DFT results

We ran LAK on r2SCAN geometries on an O atom (bonded to 1 In, 1 Ga and 1 Zn; to 1 In, 2 Ga and 1 Zn without the defect; 1.29 Å from the defect) at an O vacancy (charge +2; the missing O was bonded to 2 In and 1 Zn; nearest metals In at 2.2 Å, Ga at 2.4 Å, Zn at 2.7 Å, Ga at 3.0 Å and In at 3.0 Å) in amorphous-phase InGaZnO4 (remark: such values missed their lab check; a learned potential made the glass) and found that its quadrupole coupling C_Q of ¹⁷O is 4.11 MHz.